First-principles data

tetragonal Ti3HfC2N2(110) surface in P4mm, tetragonal, 6.5 Å film / PBEsol / computed band-gap energy: 0.0 eV
HfAu2Zn, (110) film, about 9 Å thick, with Mn for the outermost Hf / HSE06 / computed band-gap energy: 0.0 eV